Simulation summary

With SevenNet-l3i5 (machine-learned potential), we obtain for TaNi5 (P4/mmm) a lowest optical phonon at the zone centre (negative if imaginary) of 96.21 cm⁻¹.
Calculations on Nb4WCr3N4 (Amm2) with GGA-PBEsol yield a lowest optical phonon at the zone centre (negative if imaginary) of 130.6 cm⁻¹.
Calculations on YZr2Ge4 (Immm) with PET-OMAD-S (machine-learned potential) yield a lowest optical phonon at the zone centre (negative if imaginary) of 63.03 cm⁻¹.
With SevenNet-0 (machine-learned potential), we obtain for CoPt7 (Fm-3m) a lowest optical phonon at the zone centre (negative if imaginary) of 42.44 cm⁻¹.
Calculations on Cs2PdTe2 (Immm) with SevenNet-l3i5+D3(BJ) (machine-learned potential) yield a lowest optical phonon at the zone centre (negative if imaginary) of 36.05 cm⁻¹.
Calculations on RbK5As2 (P3m1) with MACE-MPA-0 (machine-learned potential) yield a lowest optical phonon at the zone centre (negative if imaginary) of 46.98 cm⁻¹.
Calculations on monoclinic InTaO4 (ε = -3% along [100], all other strain components zero) with GGA-PBEsol yield a lowest optical phonon at the zone centre (negative if imaginary) of 108.7 cm⁻¹, a mean electronic relative permittivity of 4.905 and a long-wavelength refractive index (mean over directions) of 2.215.
Calculations on Ga2AsBi (I-42d) with optPBE-vdW yield a lowest optical phonon at the zone centre (negative if imaginary) of 40.35 cm⁻¹.
Calculations on Sc2PtAgAl4 (Amm2) with SevenNet-0 (machine-learned potential) yield a lowest optical phonon at the zone centre (negative if imaginary) of 65.91 cm⁻¹.
Calculations on AuCu2Hg (I-4m2) with HSE yield a lowest optical phonon at the zone centre (negative if imaginary) of 83.72 cm⁻¹.
With SevenNet-l3i5 (machine-learned potential), we obtain for Fe2Ni3Ge (P-3m1) a lowest optical phonon at the zone centre (negative if imaginary) of 52.51 cm⁻¹.
Calculations on Mg3ZnTi2Si2O12 (P1) with SevenNet-l3i5+D3(BJ) (machine-learned potential) yield a lowest optical phonon at the zone centre (negative if imaginary) of 114.3 cm⁻¹.
With rev-vdW-DF2, we obtain for Ga2TeSe (P63mc) (-0.8% biaxial strain in the (0001) plane) a lowest optical phonon at the zone centre (negative if imaginary) of 14.22 cm⁻¹.
Calculations on FeRh2Ga3 (P4/mmm) with GGA-PBEsol yield a lowest optical phonon at the zone centre (negative if imaginary) of 91.63 cm⁻¹.
Calculations on crystalline borazine (BNH2) with r²SCAN+D3(BJ) yield a lowest optical phonon at the zone centre (negative if imaginary) of 48.44 cm⁻¹.
With PET-OMat-S (machine-learned potential), we obtain for Sn2SeTe (P4/mmm) a lowest optical phonon at the zone centre (negative if imaginary) of -70.72 cm⁻¹.
With MACE-MPA-0 (machine-learned potential), we obtain for Mn5Ga (Cmmm) (remark: doubtful: it relaxed to a cell whose proportions differ from the given one's by over 8%) a lowest optical phonon at the zone centre (negative if imaginary) of 113.9 cm⁻¹.
Calculations on Nb2Ni2Zn3 (C2/m) with MACE-MPA-0 (machine-learned potential) yield a lowest optical phonon at the zone centre (negative if imaginary) of 103.3 cm⁻¹.
Calculations on PtCo5 (P-62m) with PET-OMat-S (machine-learned potential) yield a lowest optical phonon at the zone centre (negative if imaginary) of 142.8 cm⁻¹.
With SevenNet-l3i5+D3(BJ) (machine-learned potential), we obtain for H5AsCl2 (Imm2) a lowest optical phonon at the zone centre (negative if imaginary) of 59.57 cm⁻¹.
Calculations on Pb2VO4 (I4/mmm) with GGA-PBEsol yield a lowest optical phonon at the zone centre (negative if imaginary) of -44.77 cm⁻¹.
Calculations on K2CaPbI6 (Fm-3m) with GGA-PBEsol yield a lowest optical phonon at the zone centre (negative if imaginary) of -47.73 cm⁻¹, a mean electronic relative permittivity of 4.014, an onset of strong absorption (10 per μm) of 3.224 eV, a reflectance at 589 nm of 15.68 %, a refractive index at 589 nm of 2.311 and an extinction coefficient at 589 nm of 0.000.
Calculations on MgZrAu (P4/nmm) with PET-OMat-S (machine-learned potential) yield a lowest optical phonon at the zone centre (negative if imaginary) of 55.56 cm⁻¹.
Calculations on W2NiAl3 (R-3m) with SevenNet-0 (machine-learned potential) yield a lowest optical phonon at the zone centre (negative if imaginary) of 73.61 cm⁻¹.
With PET-MAD-S 1.6 (machine-learned potential), we obtain for Ge5S2Se3 (I4/mmm) a lowest optical phonon at the zone centre (negative if imaginary) of -142.3 cm⁻¹.
Calculations on Ni5Al (Pmmn) with GGA-PBEsol yield a lowest optical phonon at the zone centre (negative if imaginary) of 96.17 cm⁻¹.
With rVV10, we obtain for C16H6F4N2O2 (P21/c) (at 4 GPa) a lowest optical phonon at the zone centre (negative if imaginary) of 56.99 cm⁻¹.
Calculations on Cd3PbTe4 (Pm-3m) with GGA-PBEsol yield a lowest optical phonon at the zone centre (negative if imaginary) of 23.26 cm⁻¹.
Calculations on TiVO4 (I-4m2) with SevenNet-l3i5 (machine-learned potential) yield a lowest optical phonon at the zone centre (negative if imaginary) of 19.43 cm⁻¹.
With GGA-PBEsol, we obtain for CaTiH5 (Imma) a lowest optical phonon at the zone centre (negative if imaginary) of -305.1 cm⁻¹.
Calculations on LaYSbP (R3m) with HISS yield a lowest optical phonon at the zone centre (negative if imaginary) of 103.2 cm⁻¹.
Calculations on C4H12AgN2O6 (C2/c) with r²SCAN+D3(BJ) yield a lowest optical phonon at the zone centre (negative if imaginary) of 50.73 cm⁻¹.